{"compound": "NaCl-type scandium monoarsenide", "system": "neutral interstitial fluorine, As-rich limit, 32-atom supercell", "method": "PBEsol", "formation energy E_f [eV]": -1.55}
{"compound": "monoclinic S₃Se₅Sn₃Zr", "space_group": "Pm", "method": "rSCAN", "calculated E_gap (HOMO-LUMO) [eV]": 0.000}